Simulation summary

Pt6InGe (space group P4/mmm) by r²SCAN -> ε2^inter(3 eV) 20, ε2^inter(5 eV) 7.9
Ac3UO6Cl3 (space group P63/m) by r²SCAN -> number of 6d electrons per actinium atom in filled states 1.0, normalized first moment of the occupied Ac 6d projected density of states about the VBM -2.83 eV, number of 5f electrons per actinium atom in filled states 0.4, normalized first moment of the occupied Ac 5f projected density of states about the VBM -2.17 eV, number of 6d electrons per uranium atom in filled states 1.6, normalized first moment of the occupied U 6d projected density of states about the VBM -3.41 eV
CuIr2Te4 (space group Fd-3m) by r²SCAN -> ε2^inter(0.5 eV) 13, ε2^inter(0.75 eV) 22, ε2^inter(1 eV) 19, ε2^inter(1.25 eV) 5.5, ε2^inter(1.5 eV) 6.5, ε2^inter(2 eV) 14
NiTeO2 (space group P1) by HSE -> computed band gap Eg 2.47 eV